TiSi2 in Fddd, free-standing (001) slab, 2.98 nm thick,, thickness of 14 atomic layers, top surface covered by an ordered layer of adsorbed nitrogen at 5.1 atoms nm⁻², lattice parameters ordered a < b < c | r2SCAN meta-GGA (remark: magnetic here, unlike the bulk, perhaps spuriously) | optimized spacing between layers 1 and 2, counted from the top surface 2.152 Å | optimized spacing between layers 2 and 3, counted from the top surface 2.138 Å | optimized spacing between layers 3 and 4, counted from the top surface 2.129 Å